r²SCAN predicts that NiMn₂N₂ in I4/mmm has a mean Bader charge (Ni) of 0.16 e, a mean Bader charge (Mn) of 1.41 e and a mean Bader charge (N) of -1.49 e. r²SCAN gives HfRu3Ga2 in P-3m1 a mean Bader charge (Hf) of 1.65 e, a mean Bader charge (Ru) of -0.78 e and a mean Bader charge (Ga) of 0.34 e. r²SCAN predicts that HfNbPt₄ in C2/m has a mean Bader charge (Hf) of 1.96 e, a mean Bader charge (Nb) of 1.69 e and a mean Bader charge (Pt) of -0.91 e. r2SCAN+rVV10 gives Y2AgSb4 in P-4m2 a mean Bader charge (Y) of 1.69 e, a mean Bader charge (Ag) of -0.50 e and a mean Bader charge (Sb) of -0.72 e. r2SCAN+U predicts that KTlPuCl₆ in Cc has a mean Bader charge (K) of 0.89 e, a mean Bader charge (Tl) of 0.81 e, a mean Bader charge (Pu) of 2.28 e and a mean Bader charge (Cl) of -0.66 e. r²SCAN gives BaHg4F12 in Im-3m a mean Bader charge (Ba) of 1.75 e, a mean Bader charge (Hg) of 1.52 e and a mean Bader charge (F) of -0.65 e. r2SCAN+U predicts that Fr₄NpO₅ in I4 has a mean Bader charge (Fr) of 0.84 e, a mean Bader charge (Np) of 2.69 e and a mean Bader charge (O) of -1.21 e. r2SCAN+U gives CaTi₃(BO₃)₄ in C2 a mean Bader charge (Ca) of 1.66 e, a mean Bader charge (Ti) of 2.25 e, a mean Bader charge (B) of 2.43 e and a mean Bader charge (O) of -1.51 e. r²SCAN predicts that Ce₂MnN₃ in Immm has a mean Bader charge (Ce) of 1.88 e, a mean Bader charge (Mn) of 1.01 e and a mean Bader charge (N) of -1.59 e. r²SCAN gives Cs₃K₂OsO₆ in C2/m a mean Bader charge (Cs) of 0.82 e, a mean Bader charge (K) of 0.84 e, a mean Bader charge (Os) of 2.71 e and a mean Bader charge (O) of -1.15 e. r²SCAN predicts that La4CoGe2 in P21/m has a mean Bader charge (La) of 1.08 e, a mean Bader charge (Co) of -0.94 e and a mean Bader charge (Ge) of -1.69 e. r2SCAN+rVV10 predicts that TlHgBr₂F in P2₁/m has a mean Bader charge (Tl) of 0.80 e, a mean Bader charge (Hg) of 0.86 e, a mean Bader charge (Br) of -0.45 e and a mean Bader charge (F) of -0.76 e. r2SCAN+rVV10 predicts that C₁₂H₁₀Cl₂CsN₂O₄ in P-1 has a mean Bader charge (Cs) of 0.92 e, a mean Bader charge (C) of 0.44 e, a mean Bader charge (O) of -1.22 e, a mean Bader charge (N) of -1.26 e, a mean Bader charge (H) of 0.15 e and a mean Bader charge (Cl) of -0.17 e. r²SCAN gives beta-Gd₂B₄O₉ a mean Bader charge (Gd) of 2.25 e, a mean Bader charge (B) of 2.43 e and a mean Bader charge (O) of -1.58 e. r²SCAN gives YRh₃Si₂ in P6/mmm a mean Bader charge (Y) of 1.84 e, a mean Bader charge (Rh) of -1.00 e and a mean Bader charge (Si) of 0.58 e. r2SCAN+rVV10 predicts that C20H14F4I2N4O2 in P-1 has a mean Bader charge (C) of 0.40 e, a mean Bader charge (H) of 0.13 e, a mean Bader charge (O) of -1.25 e, a mean Bader charge (N) of -1.32 e, a mean Bader charge (I) of 0.29 e and a mean Bader charge (F) of -0.68 e. r²SCAN gives Sc₂Pd₆B in R-3m a mean Bader charge (Sc) of 1.70 e, a mean Bader charge (Pd) of -0.61 e and a mean Bader charge (B) of 0.24 e. r2SCAN+rVV10 predicts that PaS₂I in Pmmn has a mean Bader charge (Pa) of 2.29 e, a mean Bader charge (S) of -0.97 e and a mean Bader charge (I) of -0.36 e. r²SCAN gives Zr₂NiAu₃Al₂ in P3m1 a mean Bader charge (Zr) of 1.75 e, a mean Bader charge (Ni) of -1.13 e, a mean Bader charge (Au) of -1.84 e and a mean Bader charge (Al) of 1.57 e. r²SCAN predicts that Y₈Co₅ in P2₁/c has a mean Bader charge (Y) of 1.19 e and a mean Bader charge (Co) of -1.90 e. r²SCAN predicts that tugtupite (Na₄BeAlSi₄O₁₂Cl) has a mean Bader charge (Na) of 0.89 e, a mean Bader charge (Be) of 1.77 e, a mean Bader charge (Al) of 2.58 e, a mean Bader charge (Si) of 3.34 e, a mean Bader charge (O) of -1.70 e and a mean Bader charge (Cl) of -0.87 e. r²SCAN predicts that Ti5GaSb2 in I4/mcm has a mean Bader charge (Ti) of 0.98 e, a mean Bader charge (Ga) of -1.44 e and a mean Bader charge (Sb) of -1.73 e. r²SCAN gives MgAu₂Ga₃ in Immm a mean Bader charge (Mg) of 1.62 e, a mean Bader charge (Au) of -1.35 e and a mean Bader charge (Ga) of 0.36 e. r²SCAN gives Sc₃Zr₃RuBi₂ in P-62m a mean Bader charge (Sc) of 1.37 e, a mean Bader charge (Zr) of 0.90 e, a mean Bader charge (Ru) of -3.03 e and a mean Bader charge (Bi) of -1.88 e.